DFT-HSE06 predicts that Zr on Ba's site in rhombohedral BaTiO3 in R3m has a nearest-neighbor Zr-O distance (charge state +2) of 2.03 Å, a distance of the Zr atom from the lattice site, charge +2 of 0.86 Å, a nearest-neighbor Zr-O distance (charge state +1) of 2.04 Å and a distance of the Zr atom from the lattice site, charge +1 of 0.84 Å.